DFT results

- gallium(III) arsenide (GaAs), Pd substituting for Ga (Pd_Ga), charge -1, spin 1, about C3v symmetry, nucleus: As with 4 Ga at 2.44 to 2.45 Å, 6.25 Å from the atom with the most spin, mean of 3 alike: r2SCAN on HSE06 geometries (remark: the ground state is unsure; sensitive to the k-mesh; rough, as it's sensitive to the k-mesh) eQV_zz/h at the ⁷⁵As nucleus -8.32 MHz